DFT results

With r2SCAN, we obtain for LaYGa₂Al₂ intermetallic (P-3m1) a colour CIELAB (L*) of 72, a colour CIELAB (a*) of -3, a colour CIELAB (b*) of -5 and a colour CIELAB (C*) of 6. Calculations on La2Rh3InGe4 (P-4m2) with r2SCAN yield a colour CIELAB (L*) of 72, a colour CIELAB (a*) of -1, a colour CIELAB (b*) of 0.00 and a colour CIELAB (C*) of 1. Calculations on BaPdAl₄ intermetallic (Pmma) with r2SCAN yield a colour CIELAB (L*) of 78, a colour CIELAB (a*) of 1, a colour CIELAB (b*) of -4 and a colour CIELAB (C*) of 5. With r2SCAN, we obtain for Zr₃RuZn₂ intermetallic (P-3m1) a colour CIELAB (L*) of 79, a colour CIELAB (a*) of -1, a colour CIELAB (b*) of 8 and a colour CIELAB (C*) of 8.